Calculated properties

compound & case & functional & remark & result \\
\hline
OH/4H-SiC(0001) (1 ML, Si on-top sites) & band of the Si-O stretch of OH bonded to Si (the lower in wavenumber of 2 such; 10 modes per cell) at the reacting site before the step O-H* + HfCl4 → O-HfCl3* + HCl, 1.0 nm² per periodic cell & r²SCAN+rVV10 & an idealized termination & harmonic vibrational frequency (intensity-weighted average) 853 cm^-1; harmonic frequency ω of the deuterated analog (D for H) 853 cm^-1 \\
shorted metal-ferroelectric-metal structure of Pca2_1 Hf$_{0.5}$Zr$_{0.5}$O$_2$(001) with Ti-terminated TiN(111) as top and bottom electrodes & 8 cation planes thick, ordered alloy, rock-salt TiN strained to fit the film, abrupt single-domain model, polarization counted from cubic fluorite, with Hf in place of all the outermost cations at its top interface, polarized away from the top interface & r²SCAN+rVV10 & not checked against measurements; the film became distorted at an interface & E$_⊥$ in the film (normal to the film plane, negative if opposing P) -2.6 MV/cm \\
aqueous HF plus H$_3$O⁺ etching step breaking the Si-O bond of Si(CH$_2$Cl)(CH$_3$)$_2$-OSiH$_3$ (silylated oxide or low-k film cluster model) & explicit solvation by 3 extra waters, 1 molar etchant in preassociated form, direct channel, not via an adduct & ωB97M-V/SMD//B3LYP-D4 & this method missed its lab check; the change with temperature is unreliable & largest free energy barrier at 80 °C measured from the reactants or any preceding minimum 92.1 kJ mol⁻¹; log10 of the reaction rate per bond in 1/s from the Eyring equation at 80 °C with the preassociated etchant complex at 1 M -0.8 \\
HfO$_2$/nitrided SiO$_2$ bilayer on a (001)-oriented silicon substrate & Hf atom (bonded to 7 O at 2.01 to 2.71 Å and 1 N at 2.25 Å; at the SiO2/HfO2 interface nearest the channel's upper face) in a stack & HSE06 ΔSCF & atoms' shifts narrowly missed their lab check; one small model of the interface; a final state kept from drawing electrons into an empty level; the frozen core made Hf's shifts 21% too large in test molecules & Hf 4f chemical shift from the average binding energy in the bulk-like region of the amorphous HfO$_2$ 0.53 eV \\